r2SCAN meta-GGA predicts that BaSrCr4O8 (space group P-31m) has a formation energy per atom of -2.32 eV/atom. HSE06 hybrid DFT gives chalcopyrite-type zinc silicon phosphide (remark: doubtful: it includes the strain energy of another functional's geometry) a formation energy per atom of -0.38 eV/atom. Experimentally, ZnSiP2 (I-42d) has a formation enthalpy of -123.9 kJ/mol, or -0.321 eV/atom.